Simulation summary

InGa3AlP5 (space group R3m)
functional: GFN1-xTB (tight binding)
minimum optical phonon frequency ω_min at the Γ point (imaginary modes negative): 41.49 cm^-1